Computed values

Calculations on an ordered alloy formed by replacing 1 out of every 16 Ge atoms with As in germanium [Fd$\bar{3}$m] (electrically neutral F$\bar{4}$3m cell of Ge$_{15}$As, tensile test along [111], fully relaxed apart from the imposed strain) with r2SCAN yield a σ$_{true}$ (tension, ε = 15%) of 11.9 GPa, a σ$_{true}$ (tension, ε = 17.5%) of 12.4 GPa, a σ$_{true}$ (tension, ε = 20%) of 12.4 GPa and a σ$_{true}$ (tension, ε = 22.5%) of 9.88 GPa.
With RPBE, we obtain for an ordered alloy with Bi on 1 of 16 W sites in W [Im-3m] (neutral W15Bi cell of symmetry Pm-3m, in tension along [100], other stresses relaxed) a σ$_{true}$ (tension, ε = 15%) of 19.2 GPa and a σ$_{true}$ (tension, ε = 17.5%) of 18.7 GPa.